Computed values

formula; space group; theory; result
Zn3FeO4; Pmn21; r²SCAN+U; "mass per unit volume 5.45 g/cc; energy above the convex hull of competing phases 29 meV atom⁻¹"
FeHfNS2; R-3m; r²SCAN+rVV10; "mass per unit volume 6.72 g/cc; energy above the convex hull of competing phases 129 meV atom⁻¹; cohesive energy 5.69 eV atom⁻¹"
ZnCoB2O5; P-1; r²SCAN+U; mass per unit volume 4.29 g/cc
BiAs; R-3m; r²SCAN+rVV10; "mass per unit volume 8.20 g/cc; cohesive energy 2.78 eV atom⁻¹; DOS(EF) 0.081 per eV per atom"